Simulation summary

## P213 PtAl(111) on Fm-3m Rb2PbCl6(111)
r2SCAN+rVV10 with HSE06 band edges results
remark: this method failed a lab check: a barrier's change between two metals on one substrate
n-type barrier height: -0.384 eV
p-type barrier height: 2.66 eV

## film of tetragonal XeIF₇ (001) on kesterite Cu₂ZnSnS₄ (001)
r2SCAN+rVV10 results
W_sep: 0.794 J/m2
minimum atom–atom distance between film and substrate: 1.84 Å
dipole potential step across the interface: 3.66 eV

## ZnMgSe (Zn content 31.25%)–Zn₀.₆₂₅Mg₀.₃₇₅S₀.₀₆₂₅Se₀.₆₈₇₅Te₀.₂₅ heterointerface on Zn₀.₆₂₅Mg₀.₃₇₅S₀.₀₆₂₅Se₀.₆₈₇₅Te₀.₂₅(001)
HSE06 + spin-orbit coupling results
conduction band offset ΔE_c (positive if lower in Zn₀.₃₁₂₅Mg₀.₆₈₇₅Se): -0.116 eV
valence band offset ΔE_v (positive if lower in Zn₀.₆₂₅Mg₀.₃₇₅S₀.₀₆₂₅Se₀.₆₈₇₅Te₀.₂₅): -0.717 eV
calculated band gap of Zn₀.₃₁₂₅Mg₀.₆₈₇₅Se: 3.02 eV
calculated band gap of Zn₀.₆₂₅Mg₀.₃₇₅S₀.₀₆₂₅Se₀.₆₈₇₅Te₀.₂₅: 2.19 eV

## film of cubic TaC (100) on 6H SiC (101̄0)
r2SCAN+rVV10 results
remark: this method failed a lab check: work of separation
W_sep: 2.44 J/m2